Compound, Space group, System, Functional, Remark, Result, expt.
Mg2Pd3Sb, P-3m1, "(11-20) surface, 6.8 Å film", PET-MAD-S 1.6 (machine-learned potential), -, surface energy γ 0.91 J m-2, -
Pt9Sn2Bi, P4/mmm, "neutral C interstitial, 24-atom cell", DFT (r2SCAN), -, maximum change in position of a host atom 0.992 Å, -
orthorhombic VWB₄, "Pmmm, orthorhombic", -, SCAN, -, theoretical band gap Eg 0.00 eV, -
trigonal PdNi₂, "P3̄m1, trigonal", -, MEAM (force field), -, isotropic shear modulus μ (Hill approximation) 69.49 GPa; Young's modulus (Voigt–Reuss–Hill average) 185.6 GPa; elastic stiffness c11 314.3 GPa; elastic stiffness c12 146.2 GPa; elastic stiffness c13 117.2 GPa; elastic stiffness c33 301.8 GPa, -
rhombohedral Al₆C₃N₂, "R3̄m, rhombohedral", "Al-site Mo (next to 3 C), 1 of 18 replaced", PBEsol+DMFT, -, maximum PM-phase persistent d-shell moment 1.149 μ_B; max. instantaneous d moment 1.950 μ_B, -
tetragonal RbK₂H₂F, "I4/mmm, tetragonal", "neutral F vacancy, supercell of 30 atoms", hybrid DFT (HSE06), -, theoretical widest DOS gap near the Fermi level EF 2.840 eV; theoretical energy gap between occupied and unoccupied states 1.191 eV; net spin magnetization integrated over the cell 1 μ_B; largest local spin magnetic moment μ_spin 0.019 μ_B, -
Lu4PdAuCu2, Pm, -, DFT (PBEsol), -, electronic DOS in a window of about ±0.4 eV centered on the Fermi energy 0.651 states/eV per atom; isotropic shear modulus μ (Hill approximation) 32.42 GPa; Young's modulus (Voigt–Reuss–Hill average) 87.16 GPa; ω_max(Γ) of the simulation cell 164.4 cm⁻¹; energy relative to the composition-weighted average of Lu₂AuCu and Lu₂PdCu in their Pmc21 forms -1.135 meV atom⁻¹; Hill-averaged Poisson ratio 0.344, -
rhombohedral Cd₃HgZn₃Te₇, "R3m, rhombohedral", "Zn-site Mg (site 1 of 3), 1 of 9 replaced", MACE-MPA-0 (machine-learned potential), -, substitutional energy -0.85 eV, -
(101̄0) hexagonal Mg₃CuAl₃Ge₂ surface, "P6̄2m, hexagonal", 5.8 Å thin film, DFT (r2SCAN), -, mean nearest-neighbour distance 2.625 Å; film thickness t from the outermost nuclear positions 4.411 Å; minimum interatomic distance 2.568 Å, -
monoclinic NbMo₃S₆Se₂, "Pm, monoclinic", "Se-site As (next to 1 Mo and 2 Nb), 1 of 4 replaced", HSEsol, -, electronic DOS in a window of about ±0.4 eV centered on the Fermi energy 0.187 states/eV per atom, -
Hf3Si2, P4/mbm, "Ir substituting for Si, 1 in 12", r2SCAN+D3(BJ), -, substitutional energy 0.93 eV, -
SnGeS2Se2, P222, -, PET-MAD-S 1.6+D3(BJ) (machine-learned potential), doubtful: it relaxed to a cell whose proportions differ from the given one's by over 8%, ω_max(Γ) of the simulation cell 417.6 cm⁻¹; energy relative to the composition-weighted average of SnSSe and GeSSe in their Pccm forms 4.069 meV atom⁻¹, -
(001) monoclinic V₂NiSi₂ surface, "C2/m, monoclinic", 22.8 Å thin film, HSE03, -, electronic DOS in a window of about ±0.2 eV centered on the Fermi energy 0.424 states/eV per atom, -
cubic ScTiIrNi, "F4̄3m, cubic", -, DFT (r2SCAN), -, E_form -0.73 eV/atom, -
tetragonal Ca₅SbP₂, "I4/mcm, tetragonal", "neutral Ca interstitial, 32 atoms per supercell, pure elements as reference", r2SCAN+D3(BJ), doubtful: it includes the strain energy of another functional's geometry, formation energy 2.18 eV, -
rhombohedral KLuO₂, "R3̄m, rhombohedral", "neutral Lu vacancy, 28 atoms per supercell, pure elements as reference", DFT (PBEsol), -, formation energy 12.27 eV, -
BaMnFeAs2, I-4m2, -, r2SCAN+rVV10, "doubtful: the run may have ended in a false, metastable or unconverged electronic or spin state", electronic DOS in a window of about ±0.4 eV centered on the Fermi energy 0.657 states/eV per atom; spin polarization around the Fermi energy -27.04 %, -
tetragonal SrFeRhAs₂, "I4̄m2, tetragonal", -, vdW-DF3-opt2, -, electronic DOS in a window of about ±0.4 eV centered on the Fermi energy 0.564 states/eV per atom, -
triclinic CuGaCl₂I₂, "P1, triclinic", -, DFT (r2SCAN), -, lattice parameter a 6.077 Å; unit-cell parameter b 6.114 Å; unit cell dimension c 6.523 Å, -
monoclinic SrPbTi₂O₆, "C2/m, monoclinic", -, hybrid DFT (HSE06), -, theoretical widest DOS gap near the Fermi level EF 3.969 eV; theoretical energy gap between occupied and unoccupied states 3.969 eV, Pb0.5Sr0.5TiO3 (alloy): optical gap 3.55 eV (film)
hexagonal LiO, -, "Li-site Be (site 2 of 2), 1 of 16 replaced", DFT (r2SCAN), -, net spin magnetization integrated over the cell 1 μ_B; largest local spin magnetic moment μ_spin 0.406 μ_B, -
cubic MgVRuCo, "F4̄3m, cubic", "neutral Mg vacancy, supercell of 32 atoms", DFT (PBEsol), -, electronic DOS in a window of about ±0.4 eV centered on the Fermi energy 0.591 states/eV per atom, -
cubic Mg₃Pr, "Fm3̄m, cubic", -, PBEsol+SOC, -, largest local spin magnetic moment μ_spin 2.055 μ_B; magnitude of the largest atomic orbital magnetic moment 1.715 μ_B, -
(100) tetragonal RbLi₂F₃ surface, "I4/mmm, tetragonal", 7.7 Å thin film, DFT (PBEsol), -, surface energy γ 0.41 J m-2, -